baddeleyite (zirconium oxide), Nb–vacancy complex (Nb_Zr–V_O), charge -2, spin 1/2, on the O site with 4 Zr at a mean 2.21 Å, about C1 symmetry, nucleus: Zr with 6 O at 2.02 to 2.35 Å, 3.13 Å from the atom with the most spin
functional: DD-PBE0 on HSE06 geometries
remark: hardly checked against measurements for such a metal; the isotropic part is numerically unsure by about 3 MHz; the isotropic part lacks core polarization
a_iso(⁹¹Zr): 7.30 MHz